DFT results

PBE0 gives ordered Sn0.375Ge0.625Se (Cm, no. 8) (remark: doubtful: it includes the strain energy of another functional's geometry) a mixing enthalpy with respect to Pnma SnSe and Pnma GeSe of 3.781 meV atom⁻¹.